{"formula": "NbIO₄F₂", "sg": "P1, #1", "xc": "SCAN+rVV10", "remark": "doubtful: the cell and its end members may not have kept one structure", "alloy formation enthalpy from the Cc parent compounds IO₂F and NbO₂F [meV atom⁻¹]": -5.338}